DFT results

crystal & space group & theory & remark & result \\
\hline
tetragonal Ca₄MgF₁₀ & I4/m, #87 & r2SCAN & - & fluorine 2p occupation number per atom 5.8; occupied F 2p band center relative to the valence band maximum -1.32 eV \\
monoclinic Ca₂Zn₂Ge & C2/m, #12 & r2SCAN & - & R(450 nm) 47 %; R(550 nm) 49 %; R(633 nm) 48 %; R(650 nm) 48 % \\
monoclinic Ti₃CO & C2/c, #15 & r2SCAN & metallic, and in good metals electrons carry most of the heat & ratio of bulk modulus to shear modulus 1.85; longitudinal speed of sound 8.12 km s⁻¹; transverse acoustic velocity 4.55 km s⁻¹; average sound speed v_avg 5.07 km s⁻¹; T_Debye 665 K; κ_ph,min 1.9 W m⁻¹ K⁻¹ \\
orthorhombic LaAuAl₂ & Cmcm, #63 & r2SCAN & - & mean ε2 over 800–2500 nm (interband only, no Drude term) 30 \\
VTeSe4 & C2/m & r2SCAN+rVV10 & - & bulk modulus B_0 34 GPa \\
monoclinic CsAgCaCl₄ & P2₁/m, #11 & r2SCAN + spin-orbit coupling & - & E_g (r2SCAN+SOC) 4.03 eV \\
orthorhombic ZrNbN₂ & Pbcm, #57 & r2SCAN & - & g(E_F) 0.32 per eV per atom \\
monoclinic C₆H₁₈I₆N₂Pb & P2₁/c, #14 & r2SCAN+rVV10 & - & electron effective mass along the c axis 0.38 m₀; electron mass parallel to the b-axis 0.39 m₀ \\
C7H7NO2S & P21/c & r2SCAN+rVV10 shifted to the HSE06 gap & - & static refractive index n(0) 2.03; optical permittivity ε_opt 4.11; optical constant n at 589 nm 2.30; Δn(λ → ∞) 0.743; birefringence at a wavelength of 589 nm 1.143; Abbe number 2.9 \\
CaMg4Zn2 & Cmmm & r2SCAN & - & reflectance trough wavelength 600 nm; reflectance at the dip 71 % \\
TiV2Cu & P4mm & r2SCAN & - & R(450 nm) 53 %; R(550 nm) 56 %; R(633 nm) 57 %; R(650 nm) 57 % \\
K2FePuO6 & Fm-3m & r2SCAN+U & - & EFG tensor eigenvalue V_zz for K 0.00 ×10²¹ V/m²; EFG tensor eigenvalue V_zz for Fe 0.00 ×10²¹ V/m²; EFG tensor eigenvalue V_zz for Pu 0.00 ×10²¹ V/m²; EFG tensor eigenvalue V_zz for O 8.02 ×10²¹ V/m²; asymmetry parameter η of the O EFG tensor 0.00; magnitude of C_Q(O) 4.96 MHz \\